crystal & symmetry & system & functional & remark & ionization energy [eV] \\
\hline
In2S3 & R-3m & sheet, 1 layer & r²SCAN+D4 & - & 7.2 \\
ordered Sn₀.₇₅Ge₀.₂₅S & - & sheet & PBEsol & doubtful & 4.7 \\